[r2SCAN] Cu2AuAsS4 in I-42m: colour parameter L* = 62, CIELAB a* = -1, CIELAB b* (+ yellow, − blue) = -8, chroma C* = 8
[r2SCAN] CaLa2Pt4Ge3 in P-4m2: colour parameter L* = 70, CIELAB a* = 5, CIELAB b* (+ yellow, − blue) = -3, chroma C* = 5
[r2SCAN] GaIr₃Y₂Si₄ in P-4m2: colour parameter L* = 74, CIELAB a* = 4, CIELAB b* (+ yellow, − blue) = 7, chroma C* = 8
[r2SCAN] Mo₂TaB₂ in P4/mbm: colour parameter L* = 77, CIELAB a* = -1, CIELAB b* (+ yellow, − blue) = 0.00, chroma C* = 1
[r2SCAN] Pt₂Rh₃Y₈ in Cmmm: colour parameter L* = 76, CIELAB a* = 1, CIELAB b* (+ yellow, − blue) = 14, chroma C* = 14
[r2SCAN] Pd5AuBi in P4/mmm: colour parameter L* = 81, CIELAB a* = 2, CIELAB b* (+ yellow, − blue) = 2, chroma C* = 3
[r²SCAN+rVV10] Ba2RhZnN in P4/mmm: colour parameter L* = 77, CIELAB a* = -4, CIELAB b* (+ yellow, − blue) = 1, chroma C* = 4
[r2SCAN] GaCr₂V₃ in P4/mmm: colour parameter L* = 79, CIELAB a* = -3, CIELAB b* (+ yellow, − blue) = -2, chroma C* = 4
[r2SCAN] Zr₄Hf₃ in P6₃/m: colour parameter L* = 83, CIELAB a* = -2, CIELAB b* (+ yellow, − blue) = 2, chroma C* = 3
[r2SCAN] Ta₅B₂As in I4/mcm: colour parameter L* = 77, CIELAB a* = 1, CIELAB b* (+ yellow, − blue) = 3, chroma C* = 3
[r2SCAN] Mg4Au3Ga in P4/mmm: colour parameter L* = 95, CIELAB a* = -2, CIELAB b* (+ yellow, − blue) = 4, chroma C* = 4
[r2SCAN] Fe3Co3Ge2 in Pmmm: colour parameter L* = 79, CIELAB a* = 1, CIELAB b* (+ yellow, − blue) = 3, chroma C* = 4